Q: What does r²SCAN give for O at an interstitial site in amorphous InGaZnO₄ formed by cooling at 270 K/ps (charge -1, with O bonded to Ga at 2.05 Å, In at 2.24 Å, Ga at 2.29 Å, In at 2.40 Å) (remark: a learned potential made the glass)?
A: The AIM charge q(O) of that atom is -1.03 e.